Simulation summary

1. RhSi/InAlP2 (110) Schottky contact: DFT-r2SCAN interface energy 1.14 J/m²
2. Tb/InAlP2 (001) Schottky contact: DFT-r2SCAN interface energy -3.13 J/m²